Calculated properties

Crystal, Method, Remark, Result
dissociation of adsorbed HCN into adsorbed CN and H on Cu(111), r²SCAN+rVV10//rev-vdW-DF2, the same calculation in rev-vdW-DF2 missed its lab check, activation barrier from the adsorbed reactant 0.81 eV; energy of the transition state relative to the gas-phase reactant 0.29 eV
reaction SiH3CH2CHCH2* → CH2CHCH2* + SiH3* on Si-terminated IrSi(011) (axes b < a < c), optB88-vdW//rev-vdW-DF2, the same calculation in rev-vdW-DF2 missed its lab check; a pose with a barely broken bond is lower; it probably has a faster way to split, activation barrier from the adsorbed reactant 1.41 eV